Calculated properties

formula  case  functional  remark  ⁷⁵As hyperfine principal component A_1 (ordered by increasing magnitude) [MHz]  ⁷⁵As hyperfine principal component A_2 (ordered by magnitude) [MHz]  ⁷⁵As hyperfine principal component A_zz (largest in magnitude) [MHz]
GaAs  arsenic on the gallium site next to boron at the gallium position, charge +1, spin 1/2, about Cs symmetry, nucleus: As with 1 B at 2.14 Å and 3 Ga at 2.49 Å, 3.43 Å from the atom with the most spin  hybrid DFT (HSE06)  the isotropic part lacks core polarization; in a test radical the isotropic part was over 25% off the all-electron value  82.2  86.4  102